Calculated properties

At the DFT (LDA) level, MnBN₂ [P6̄m2] shows a density of states at the Fermi level of 0.232 states/eV per atom and a mean Fermi velocity of 0.886 10⁵ m/s. According to DFT-PBEsol, InCu₇O₄ [C2/m] ((100) in-plane biaxial strain of -3%, no out-of-plane cell relaxation) has a mean distance to the nearest neighbour of 1.847 Å, a shortest distance from O to its first shell of neighbours of 1.799 Å and a longest distance from O to its first shell of neighbours of 1.819 Å.